{"compound": "(La, Ta) co-doped monoclinic HfO2 (P21/c) with 6.25% La and 6.25% Ta on the cation sites", "system": "epitaxially strained to the (001) plane of the polar phase at -2% biaxial strain, in its own lowest-energy orientation, single Hf28La2Ta2O64 SQS", "method": "r²SCAN+rVV10", "average AIM (Bader) charge of La [e]": 2.13, "average AIM (Bader) charge of Hf [e]": 2.71, "average AIM (Bader) charge of Ta [e]": 3.03, "average AIM (Bader) charge of O [e]": -1.35}
{"compound": "gaseous Te(SiMe3)⁺", "system": "triplet, cation of: (trimethylsilyl)tellurium", "method": "ωB97M-V//ωB97X-D3(BJ)", "remark": "the singlet is spin-contaminated, so the true gap is probably about twice this", "electronic energy difference (singlet minus triplet) [eV]": 0.32}
{"compound": "non-crystalline In–Ga–Zn oxide with [In]:[Ga]:[Zn] = 2:1:1", "system": "O atom (bonded to 1 Ga and 2 Zn; 3.32 Å from the defect) at interstitial H (charge -1; as a hydroxyl; nearest metals Zn at 2.5 Å, Zn at 2.6 Å, In at 2.6 Å, In at 2.8 Å and Ga at 2.8 Å)", "method": "DFT-r2SCAN", "remark": "such values missed their lab check; a learned potential made the glass; metals trap two of the electrons, and in HSE06 such forms are almost never as stable as charge +1; includes a lasting rearrangement of the glass", "¹⁷O NMR quadrupolar coupling parameter C_Q [MHz]": 3.98, "η (EFG)": 0.77}
{"compound": "non-crystalline In–Ga–Zn oxide with [In]:[Ga]:[Zn] = 1:2:1", "system": "O atom (bonded to 2 In and 1 Ga; 3.37 Å from the defect) at interstitial H (charge -1; as a hydroxyl; nearest metals Ga at 2.4 Å, In at 2.5 Å, Ga at 3.0 Å, In at 3.3 Å and Ga at 3.3 Å)", "method": "DFT-r2SCAN", "remark": "not checked against measurements; a learned potential made the glass; metals trap two of the electrons, and in HSE06 such forms are almost never as stable as charge +1; includes a lasting rearrangement of the glass; without the cell's charged background, about 0.2 eV higher per unit of positive charge; with the core hole its sign may differ", "O 1s binding energy shift without final-state effects, relative to the O average in the defect-free film [eV]": 0.14, "initial-state chemical shift of the O 1s XPS binding energy from the same atom's defect-free value [eV]": -0.26}
{"compound": "zinc-blende GeSi", "space_group": "F-43m", "system": "Rh on Ge's site", "method": "DFT-HSE06", "remark": "not converged with the cell's size", "0–0 transition energy for hole capture starting from charge state -1 [eV]": 0.70, "lattice reorganization energy λ (h⁺ capture, initial q = -1) [eV]": 0.29, "average vibrational quantum for hole capture by a center of charge -1 [meV]": 29, "lower bound to the Huang-Rhys S factor for hole capture at a centre in charge state -1": 10.0, "classical hole capture barrier from the configuration coordinate diagram (initial charge -1) [eV]": 0.14, "vertical emission energy for radiative hole capture by the -1 state [eV]": 0.41}
{"compound": "gas-phase cleavage of the parent ion FeF(CO)⁺ into the fragment ion Fe(CO)⁺ and atomic F", "method": "ωB97M-V//ωB97X-D3(BJ)", "remark": "not checked against measurements; unsure, as CCSD(T) disagrees", "ΔE_diss(0 K) [eV]": 4.30}
{"compound": "monoclinic HfO2, space group P21/c, doped with strontium (6.25% of cation sites) and containing 3.12% compensating oxygen vacancies", "system": "epitaxially strained to the (001) plane of the polar phase at 0% biaxial strain, in its own lowest-energy orientation, single Hf30Sr2O62 SQS", "method": "DFT (LDA)", "remark": "not checked against measurements", "smallest of the three pseudocubic lattice parameters [Å]": 4.981, "intermediate pseudocubic lattice constant [Å]": 5.206, "maximum pseudocubic lattice parameter [Å]": 5.242}
{"compound": "non-crystalline In–Ga–Zn oxide with [In]:[Ga]:[Zn] = 1:4:1", "system": "O atom (bonded to 3 Ga; to 3 Ga and 1 Zn without the defect; 2.95 Å from the defect) at an O vacancy holding two H (charge 0; as two H on metals; the missing O was bonded to 1 In and 2 Ga; nearest metals Ga at 2.1 Å, Ga at 2.4 Å, In at 2.5 Å, Ga at 2.9 Å and Ga at 3.3 Å)", "method": "HSE06 on r²SCAN geometries", "remark": "such values missed their lab check; a learned potential made the glass", "¹⁷O NMR quadrupolar coupling parameter C_Q [MHz]": 4.30}
{"compound": "acac overlayer on the mixed Co/Si termination of CoSi2(110)", "system": "1.62 nm² cell, acac: acetylacetonate", "method": "optB88-vdW//rev-vdW-DF2", "remark": "not checked against measurements; lies above a mixture of thinner and denser layers in rev-vdW-DF2", "mean energy of formation per adspecies at a surface density of 4.3 nm⁻², relative to CH4(g), H2O(g) and H2(g) [eV]": 4.62}
{"compound": "O(2×1)/Mo(110) with threefold-hollow adsorption at θ_O = 0.5", "system": "C atom (bonded to H and 2 C; C-C 1.39 to 1.46 Å) of intact adsorbed MgCp2, θ = 0.89 nm⁻²", "method": "RPBE ΔSCF on r²SCAN+rVV10 geometries", "remark": "not checked against measurements; partly dissociated, with a bond stretched by over 18%", "core-level C 1s binding-energy shift (relative to C bonded to H, 2 C and Mg in gaseous MgCp2, after adding the adsorbate-free surface's work function) [eV]": -1.07}
{"compound": "β-Si3N4", "space_group": "P63/m", "system": "nitrogen-site germanium, N site, CN = 3 (Si), d_avg = 1.73 Å, M = 0 μB (q = +1), 1 μB (q = 0)", "method": "HISS", "remark": "one charge is never the lowest (negative U); such values missed their lab check", "luminescence band width at 0 K for capture of an electron by the defect with charge +1 [eV]": 0.59, "emission FWHM at 0 K for hole capture in charge state 0 [eV]": 0.45}
{"compound": "reduced-density amorphous InGaZnO4 (ρ = 5.53 g cm⁻³)", "system": "Ga atom (bonded to 4 O; 3.50 Å from the defect) at interstitial H (charge -1; as a hydroxyl; nearest metals Zn at 2.3 Å, In at 2.5 Å, In at 2.6 Å, In at 3.0 Å and Ga at 3.5 Å)", "method": "DFT-r2SCAN", "remark": "such values missed their lab check; a learned potential made the glass; metals trap two of the electrons, and in HSE06 such forms are almost never as stable as charge +1; includes a lasting rearrangement of the glass", "⁷¹Ga C_Q [MHz]": -9.6, "η (EFG)": 0.50}